First-principles data

Formula; Space group; System; Theory; Remark; Result
gas-phase dissociation InMe(NMe2)⁻ → In(NMe2) + CH3⁻; -; -; ωB97M-V//ωB97X-D3(BJ); not checked against measurements; dissociation energy at 0 K 2.39 eV
gas-phase dissociative ionization e⁻ + GeH3(NEtMe) → GeH2(NEtMe) + H⁺ + 2 e⁻; -; -; CCSD(T)//ωB97X-D3(BJ); not checked against measurements; minimum energy thermochemically required for the reaction at 0 K 17.00 eV
gas-phase reaction YCl2(NHtBu) → YCl2 + NHtBu; -; -; a collision-limit estimate on CCSD(T)//PBE0-D3(BJ); not checked against measurements; "log10 of an upper bound on the high-pressure rate constant in s⁻¹ at 200 °C -25.1; log10 of an upper bound on the high-pressure rate constant in s⁻¹ at 300 °C -17.3; log10 of an upper bound on the high-pressure rate constant in s⁻¹ at 400 °C -11.8"
β-Si3N4; P63/m; vacancy of N next to interstitial H, charge -3, spin 1/2, on the N site with 3 Si at a mean 1.74 Å, about Cs symmetry, nucleus: Si with 4 N at 1.69 to 1.77 Å, 3.41 Å from the atom with the most spin; DD-PBE0 on HSE06 geometries; -; local spin population from Voronoi analysis 0.014 electrons
the aqueous reaction HF + Ge(OH)(GeH3)(SiH3)2 → GeF(OH)(GeH3)(SiH3) + SiH4; -; undissociated molecules at 1 mol/L in pure water, no explicit solvent; PBE0-D3(BJ)/SMD//B3LYP-D4; "checked against only a few measurements; the continuum hydrates HF too weakly"; free-energy change ΔG from reactants to products at 25 °C -41.4 kJ/mol
H/Si(001)-(2×1) with one subsurface Ge atom under the active site; -; "reaction PH3(g) + H* → PH2* + H2(g) (exchange with a surface group; the two bonds swap partners) at a surface Si atom, 2.36 nm² cell"; r²SCAN+rVV10; -; new P-Si bond length in the product 2.27 angstrom
monoclinic HfO2; P21/c; La on Hf's site, charge +2, spin 3/2, about C1 symmetry, nucleus: Hf with 7 O at 2.00 to 2.31 Å, 6.61 Å from the atom with the most spin; PBEsol on HSE06 geometries; a lower, rearranged state exists; local spin population from Voronoi analysis -0.009 electrons
lone Re ad-atom on W(211); -; -; transition-state theory on r²SCAN+rVV10 with PBEsol's prefactor; "this method missed its lab check on barriers; the program warned about an electronic state; the slab's magnetism may be an artefact"; "hop frequency per pathway in the easiest direction at 25 °C 0.00018 s⁻¹; hop frequency per pathway in the easiest direction at 100 °C 0.30 s⁻¹; hop frequency per pathway in the easiest direction at 250 °C 1400 s⁻¹; hop frequency per pathway in the easiest direction at 400 °C 160000 s⁻¹"
InGaZnO4 in a low-density amorphous state at 4.75 g/cm³; -; "Zn atom (bonded to 4 O; 3.27 Å from the defect) at interstitial H (charge +1; as a hydroxyl; nearest metals Zn at 2.4 Å, Ga at 2.5 Å, Zn at 2.7 Å, Zn at 3.3 Å and Zn at 3.3 Å)"; LAK on r²SCAN geometries; "such values missed their lab check; a learned potential made the glass; includes a lasting rearrangement of the glass"; C_Q(⁶⁷Zn) 16.7 MHz
hydroxylated α-Al2O3(0001), with 15.3 bridging OH per nm²; -; "Cl atom (in Cl2Ti; bonded to Ti; one of 2 alike) of the adsorbed product of the step O-H* + O-TiCl3* → (O)2TiCl2* + HCl (earlier: TiCl4 binds at O-H and loses Cl as HCl), coverage 0.73 per nm²"; HSE06 ΔSCF on r²SCAN+rVV10 geometries; "its lab check passed, but had no case like this; the product may have lower forms"; Cl 2p3/2 binding energy (referenced to the vacuum level of the adsorbate-free surface, calibrated to one measured line) 202.38 eV
RhCl(CO)2* dissociation to Rh(CO)2* + Cl* on NH/Rh(111) with 4.0 NH species/nm²; -; 1.01 nm² cell; r²SCAN+rVV10//rev-vdW-DF2; "the same calculation in rev-vdW-DF2 missed its lab check on clean surfaces' barriers; the slab's lower magnetic state isn't used"; "activation barrier relative to the adsorbed reactant 0.63 eV; apparent activation barrier, referenced to the gas-phase reactant -3.32 eV; ΔE_TS relative to the clean surface (gas-phase reference for both) 0.56 eV"
dried non-crystalline SiO2 featuring exposed, strained Si sites and free OH groups at an areal density of 1.4 nm⁻²; -; reaction O-H* + SiHCl3 → O-SiHCl2* + HCl, 1.45 nm² cell; ωB97M-V//r²SCAN+rVV10; "r2SCAN+rVV10 missed its lab check on barriers; a higher saddle may lie on the way; one patch of a glass that a learned potential made; the slab has a lower form"; "E_a from the adsorbed state 0.96 eV; transition-state energy referenced to the reactants at infinite separation 0.33 eV"
H-covered Ni(100) at a coverage of 16.7 H atoms/nm², starting from the clean surface; -; removal of one surface atom as Ni(g), 0.96 nm² cell; rev-vdW-DF2//r²SCAN+rVV10; "not checked against measurements; an upper bound; its electronic state is in doubt"; removal energy at the easiest site found, with any ligands taken from the surface 5.49 eV
4H-silicon carbide; P6_3mc, hexagonal; Mg(Si)-V(C) pair, on the hexagonal site of C and the quasi-cubic site of Si, net spin 0 μB at charge 0 and 1 μB at charge -1; HISS; such barriers missed their lab check, and real ones can be far lower; "Marcus barrier for conduction-band electron capture by the 0 charge state 0.17 eV; Marcus activation energy for hole capture by the defect in charge state -1 2.08 eV"
gas-phase dissociative ionization e⁻ + MoMeCl → MoCl⁺ + CH3 + 2 e⁻; -; -; PBE0-D3(BJ)//ωB97X-D3(BJ); not checked against measurements; minimum energy thermochemically required for the reaction at 0 K 10.43 eV
zinc blende GaN with Zn on 8.33% of the cation sites and O on 8.33% of the anion sites; -; stress-free, one quasi-random Ga44Zn4N44O4 cell; r²SCAN; not checked against measurements; a-axis lattice parameter 4.505 angstrom